Simulation summary

r²SCAN gives NbRh6Ir2 [C2/m] a permittivity at 633 nm (ε1) of -21 and a permittivity at 633 nm (ε2) of 37.